Computed values

crystal & system & theory & remark & result \\
\hline
ruthenium (0001) bearing a complete H adlayer in the fcc positions & C atom (in C3H2CoNO4; bonded to O and Co; one of 3 alike) of reacted Co(CO)3(NO) (turned into C3HCoNO4 (with H from the slab, on H and Ru)), surface coverage 0.99 nm⁻² & RPBE ΔSCF on r2SCAN+rVV10 geometries & its lab check passed, but had no case like this; other products may be lower & C 1s core-level binding energy relative to EF (calibrated against one experimental peak) 286.25 eV \\
low-cristobalite SiO2 (101) facet terminated by single silanols at 4.9/nm² & C atom (in C4H12N2Si; bonded to 2 H and N) of the adsorbed product of the step O-SiH(NMe2)2* + H → O-SiH(NMe2)(NMeCH2)* + H2 (earlier: SiH(NMe2)3 binds at O-H and loses NMe2 as HNMe2), surface coverage 0.61 nm⁻² & HSE06 ΔSCF on r2SCAN+rVV10 geometries & its lab check passed, but had no case like this; the product may have lower forms; about the mean of a spin-split line & C 1s core ionization energy (relative to the vacuum level of the surface with no adsorbate, calibrated using one experimental peak) 290.53 eV \\
hydrogen-terminated silicon (111) with one hydrogen atom on each outermost silicon atom & C atom (in C2H5; bonded to 3 H and C) of reacted C2H4 (turned into C2H5 (with H from the slab, on Si)), surface coverage 0.87 nm⁻² & r2SCAN ΔSCF on r2SCAN+rVV10 geometries & other products may be lower & C 1s core ionization energy (relative to the vacuum level of the surface with no adsorbate, calibrated using one experimental peak) 289.40 eV \\
aminated monoclinic HfO2(001), with 3.8 bridging NH2 and 3.8 bridging OH per nm² & C atom (in C5H7O2; bonded to H and 2 C) of reacted acetylacetone (enol) (split into C5H7O2 (on Hf) and H (on N)), coverage 0.95 per nm² & r2SCAN ΔSCF on r2SCAN+rVV10 geometries & its lab check passed, but had no case like this; the surface is metastable, as it has a lower form; other products may be lower & C 1s core ionization energy (relative to the vacuum level of the surface with no adsorbate, calibrated using one experimental peak) 289.33 eV \\
adsorbate-free Mo(110) & C atom (in C4H4S; bonded to H and 2 C, and to Mo of the surface; C-C 1.43 to 1.44 Å, C-surface Mo 2.25 Å) of reacted thiophene (rearranged), surface coverage 0.89 nm⁻² & PBEsol ΔSCF on r2SCAN+rVV10 geometries & its lab check passed, but had no case like this; other products may be lower & C 1s core-level binding energy relative to EF (calibrated against one experimental peak) 284.37 eV \\
Al2O3 (amorphous, 7.2 surface OH per nm²) & C atom (bonded to 3 H and C) of intact adsorbed EtOH, surface coverage 0.90 nm⁻² & r2SCAN ΔSCF on r2SCAN+rVV10 geometries & one small patch, and a learned potential made the glass; the surface is metastable, as it has a lower form & C 1s core ionization energy (relative to the vacuum level of the surface with no adsorbate, calibrated using one experimental peak) 290.67 eV \\